Computed values

At the r2SCAN level, La2NiCuSn2 (P-6m2) shows a mean atomic volume of 24.9 Å³/atom.